r²SCAN on HSE06 geometries gives the Ti_{Si}-H_{i} associate in 4H-silicon carbide [P63mc] (4H polytype, charge 0, spin 1/2, on the quasi-cubic site of Si, about Cs symmetry, nucleus: Si with 4 C at 1.84 to 1.93 Å, 2.83 Å from the atom with the most spin) (remark: this charge is never the stable one; the isotropic part lacks core polarization) a Fermi-contact hyperfine coupling a for silicon-29 of -45.1 MHz and an anisotropic ²⁹Si hyperfine constant b (A∥ = a + 2b) of -1.44 MHz.
PBEsol on HSE06 geometries gives the Zn_{Si}-Ni_{i} associate in silicon (charge 0, spin 1, about C3v symmetry, nucleus: Si with 4 Si at 2.36 to 2.37 Å, 2.97 Å from the atom with the most spin, mean of 3 alike) (remark: the ground state is unsure; the isotropic part lacks core polarization) a Fermi-contact hyperfine coupling a for silicon-29 of -6.38 MHz and an anisotropic ²⁹Si hyperfine constant b (A∥ = a + 2b) of -0.32 MHz.